Formula  Symmetry  System  Method  Surface energy [J/m²]
Mg4AgGa5 intermetallic  P4/mmm  (110) surface, 4.2 Å film  r2SCAN meta-GGA  0.71